Calculated properties

Task: estimate the r²SCAN ΔSCF result for a Ga atom (neighbours O at 1.80, 1.81, 1.84 and 1.88 Å; nearest metal In at 2.99 Å; 2.21 Å from the defect) at an O vacancy (charge +2; the missing O was bonded to 3 In and 1 Ga; nearest metals In at 2.0 Å, Ga at 2.2 Å, In at 2.4 Å, In at 2.8 Å and Zn at 3.5 Å) in reduced-density amorphous InGaZnO4 (ρ = 4.75 g cm⁻³) (remark: not checked against measurements; a learned potential made the glass; without the cell's charged background, about 0.2 eV higher per unit of positive charge).
Answer: Ga 2p chemical shift in binding energy, referenced to the average of all Ga sites in the defect-free film -0.50 eV